DFT results

| Formula | Space group | Theory | Result | observed |
|---|---|---|---|---|
| high quartz (silicon dioxide) | - | GLLB-SC | average electron effective mass 0.56 m_0 | SiO2 (amorphous): electron mass = 0.5 m_e (film, tunnelling effective mass, thermally grown thin oxide, Fowler-Nordheim tunnelling) |
| Ta<sub>2</sub>W<sub>3</sub>N<sub>5</sub> | P-6m2 | rSCAN | atomic volume 10 Å³ per atom | - |
| β-AgI | P63mc | PBEsol | ρ 5.818 g/cc; mean nearest-neighbour distance 2.791 Å; a 4.558 Å; length of lattice vector c 7.448 Å; average distance from the Ag site to its 4 nearest neighbors 2.792 Å | density = 5.68 g/cm³ (iodyrite), a = 4.58, c = 7.49 Å (wurtzite, 93 K) |
| CoAuPb<sub>4</sub> | I422 | MACE-MPA-0 (machine-learned potential) | ΔE<sub>f</sub> 0.1 eV atom⁻¹ | - |
| LaInSeTe | R3m | PBE | harmonic mean of the directional hole effective masses 0.263 m_0; Voigt–Reuss–Hill shear modulus 17.54 GPa; Hill Young's modulus E<sub>H</sub> 44.31 GPa; elastic modulus C<sub>11</sub> 56.60 GPa; elastic modulus C<sub>12</sub> 17.61 GPa | - |
| Ba2TaSnO6 | P4/mmm | r²SCAN | atomic volume 15 Å³ per atom | - |
| BiSeS | C2/m | HSE06@PBE | computed VBM–CBM gap 1.2 eV | - |
| Sn<sub>2</sub>CGe | P3m1 | PBEsol | ΔE<sub>f</sub> 0.7 eV atom⁻¹ | - |